Computed values

alpha-quartz SiO2, pair made of interstitial O and Ge on the Si site, charge +1, spin 1/2, about C1 symmetry by DD-PBE0 on HSE06 geometries → total germanium spin population 0.00 electrons, total oxygen spin population 1.01 electrons, total silicon spin population 0.00 electrons
Si, Ge-vacancy complex, charge -1, spin 3/2, about C3v symmetry by r²SCAN on HSE06 geometries (remark: the ground state is unsure) → total germanium spin population 0.28 electrons, total silicon spin population 2.72 electrons
bixbyite In2O3 (Ia-3), pair made of N on the O site and Ge on the In site, charge +1, spin 1/2, on the In site with 6 O at a mean 2.18 Å, about C1 symmetry by PBEsol on HSE06 geometries (remark: this charge is never the stable one) → total germanium spin population -0.01 electrons, total indium spin population 0.01 electrons, total nitrogen spin population 0.72 electrons, total oxygen spin population 0.28 electrons
ordered Hf0.5Zr0.5O2 (Pc), Ge on the Hf site, polar orthorhombic phase, Hf and Zr in alternate (001) planes, charge +1, spin 1/2, about C1 symmetry by HSE → total germanium spin population -0.01 electrons, total hafnium spin population -0.01 electrons, total oxygen spin population 1.03 electrons, total zirconium spin population -0.01 electrons
α-quartz GeO2 (P3121), pair made of an interstitial H atom and a vacant O site, charge 0, spin 1/2, about C1 symmetry by r²SCAN on HSE06 geometries (remark: this charge is never the stable one) → total germanium spin population 0.60 electrons, total hydrogen spin population 0.00 electrons, total oxygen spin population 0.40 electrons
zinc-blende SiGe (F-43m), vacancy of Ge, an ordered alloy, charge -1, spin 1/2, about Cs symmetry by DD-PBE0 on HSE06 geometries (remark: a lower, rearranged state exists; the state is in doubt; the ground state is unsure) → total germanium spin population 0.31 electrons, total silicon spin population 0.69 electrons
m-ZrO2, Ge on the Zr site, charge +1, spin 1/2, about C1 symmetry by r²SCAN on HSE06 geometries → total germanium spin population 0.00 electrons, total oxygen spin population 1.04 electrons, total zirconium spin population -0.04 electrons
β-Si3N4 (P63/m), Ge on Si's site, charge -1, spin 1/2, about Cs symmetry by HSE (remark: this charge is never the stable one) → total germanium spin population 0.34 electrons, total nitrogen spin population 0.49 electrons, total silicon spin population 0.16 electrons